Computed values

Sc3InAlN5 [R3m], (0001) in-plane biaxial strain of +3.6%, no out-of-plane cell relaxation; PET-OMat-S (machine-learned potential); energy relative to the unstrained cell: 41.69 meV/atom; mean in-plane stress, positive in tension: 15.31 GPa
Co2NiSi6 [Cmcm]; PBE (remark: doubtful: it includes the strain energy of another functional's geometry); formation energy: -0.44 eV per atom
GaAlN2 [P3m1], constrained to the InAlN2 lattice; PBEsol; calculated smallest direct gap: 1.663 eV
Ti4MoAl3 [Cm]; TPSS; calculated band gap: 0.00 eV
anatase-type tin dioxide, -1.2% (001) biaxial strain; PBEsol; lattice constant a: 3.966 Å; lattice constant c: 10.41 Å; density: 6.110 g/cm³; mean distance to the nearest neighbour: 2.047 Å; shortest distance from O to its first shell of neighbours: 2.047 Å; longest distance from O to its first shell of neighbours: 2.096 Å [lab value: unstrained SnO2 (P42/mnm): density 6.99 g/cm³]
PbHfCl6 [Pmma]; r2SCAN (remark: doubtful: it includes the strain energy of another functional's geometry); formation energy: -1.48 eV per atom
CeNi4Pb [Cmmm]; PBE; calculated band gap: 0.00 eV
Ge7Si3 [R3m]; Tersoff (force field); lowest optical phonon at the zone centre (negative if imaginary): 63.89 cm⁻¹